DFT results

When the transition state of the gas-phase ligand exchange InH(CH3)2 + SiH4 → InH2(CH3) + SiH3CH3 (singlet path) is calculated with ωB97X-D3(BJ), the breaking In–C bond length is 2.37 Å, the order of the breaking indium-carbon bond from Mayer analysis is 0.44, the breaking Si–H bond length is 1.69 Å, the order of the breaking silicon-hydrogen bond from Mayer analysis is 0.51, the length of the forming In–H bond is 1.85 Å and the Mayer bond order of the forming In-H bond is 0.40.